Within optB88-vdW//rev-vdW-DF2, the reaction Ni(tmeda)Cl2(g) + 5/2 SiH4(g) → NiSi2(s) + tmeda(g) + 1/2 SiCl4(g) + 5 H2(g) (tmeda: tetramethylethylenediamine) (remark: this method missed its lab check, putting depositions too far uphill) is found to have an electronic reaction energy of -1.91 eV, a reaction free energy with each gas at 1 bar (200 °C) of -3.80 eV, a reaction free energy with each gas at 1 bar (300 °C) of -4.15 eV and a reaction free energy with each gas at 1 bar (400 °C) of -4.50 eV.

the reaction 6 Al(CH3CH(CH2)CH3)3(g) + Ru(CO)5(g) → RuAl6(s) + 9 CH3CH(CH3)CH3(g) + 9 CH3C(CH2)CH3(g) + 5 CO(g) was studied in rev-vdW-DF2 (remark: this method missed its lab check, putting depositions too far uphill), where its electronic reaction energy equals 1.06 eV, its reaction free energy with each gas at 1 bar (200 °C) equals -10.90 eV, its reaction free energy with each gas at 1 bar (300 °C) equals -13.23 eV and its reaction free energy with each gas at 1 bar (400 °C) equals -15.52 eV.

the reaction Ru(MeCp)2(g) + 17 CH3CH2OH(g) → Ru(s) + 17 CH3CHO(g) + 12 CH4(g) was studied in optB88-vdW//rev-vdW-DF2 (remark: this method missed its lab check, putting depositions too far uphill), where its electronic reaction energy equals 1.40 eV, its reaction free energy with each gas at 1 bar (200 °C) equals -8.80 eV, its reaction free energy with each gas at 1 bar (300 °C) equals -10.51 eV and its reaction free energy with each gas at 1 bar (400 °C) equals -12.21 eV.

Within rev-vdW-DF2, the reaction Mo((CH3)3CN)2(N(CH3)2)2(g) + 7/2 CH3OH(g) → Mo(s) + 4 HN(CH3)2(g) + 7/2 CO(g) + 4 CH4(g) (remark: this method missed its lab check, putting depositions too far uphill) is found to have an electronic reaction energy of 2.57 eV, a reaction free energy with each gas at 1 bar (200 °C) of -2.78 eV, a reaction free energy with each gas at 1 bar (300 °C) of -3.78 eV and a reaction free energy with each gas at 1 bar (400 °C) of -4.77 eV.

Within RPBE//rev-vdW-DF2, WSi2 deposition via W(CO)6(g) + Si2H6(g) → WSi2(s) + 6 CO(g) + 3 H2(g) (remark: this method missed its lab check, putting depositions too far uphill) is found to have an electronic reaction energy of 3.37 eV, a reaction free energy with each gas at 1 bar (200 °C) of -1.35 eV, a reaction free energy with each gas at 1 bar (300 °C) of -2.24 eV and a reaction free energy with each gas at 1 bar (400 °C) of -3.13 eV.

Within r2SCAN+rVV10//rev-vdW-DF2, the reaction 23 Mo(s) + Mo(N(CH3)2)4(g) → 8 Mo2C(s) + 4 Mo2N(s) + 12 H2(g) (remark: this method missed its lab check, putting depositions too far uphill) is found to have an electronic reaction energy of -4.98 eV, a reaction free energy with each gas at 1 bar (200 °C) of -13.84 eV, a reaction free energy with each gas at 1 bar (300 °C) of -15.09 eV and a reaction free energy with each gas at 1 bar (400 °C) of -16.40 eV.

the reaction 1/2 [RhCl(PF3)2]2(g) + 3/2 Al(C2H5)3(g) → RhAl(s) + 1/2 Al(C2H5)Cl2(g) + 2 PF3(g) + 2 C2H4(g) + 2 C2H6(g) was studied in optB88-vdW//rev-vdW-DF2 (remark: this method missed its lab check, putting depositions too far uphill), where its electronic reaction energy equals -1.76 eV, its reaction free energy with each gas at 1 bar (200 °C) equals -4.95 eV, its reaction free energy with each gas at 1 bar (300 °C) equals -5.56 eV and its reaction free energy with each gas at 1 bar (400 °C) equals -6.15 eV.

Within RPBE//rev-vdW-DF2, the reaction Mo((CH3)3CN)2(N(CH3)2)2(g) + 2 SiH4(g) → MoSi2(s) + (CH3)3CNH2(g) + CH3C(CH2)CH3(g) + 2 CH3NCH2(g) + 3 H2(g) + NH3(g) (remark: this method missed its lab check, putting depositions too far uphill) is found to have an electronic reaction energy of -0.74 eV, a reaction free energy with each gas at 1 bar (200 °C) of -4.15 eV, a reaction free energy with each gas at 1 bar (300 °C) of -4.83 eV and a reaction free energy with each gas at 1 bar (400 °C) of -5.51 eV.